With transition-state theory on optB88-vdW//r2SCAN+rVV10 (no better than guessing on published processes), we obtain for the initial uptake of HfCl4 after the inhibitor tris(dimethylamino)(methyl)silane (100 Pa; a layer with a one-molecule gap in each cell wherever it stays) on bare W(110) versus amorphous Si3N4 with 4.3 NH2 and 4.3 NH per nm² (precursor at 10 Pa) (remark: r2SCAN+rVV10 missed its lab check on sticking probabilities; first steps on ideal surfaces, not a film's selectivity; one patch of a glass that a learned potential made; the slab has a lower form; this approach missed its lab check on selectivity; uptake on Si3N4 may be too high; uptake on W(110) may be too high) a log10 of the ratio of the uptake rate on W(110) to that on Si₃N₄ at 150 °C of 0.0, a log10 of the ratio of the uptake rate on W(110) to that on Si₃N₄ at 250 °C of 0.0 and a log10 of the ratio of the uptake rate on W(110) to that on Si₃N₄ at 350 °C of 0.0.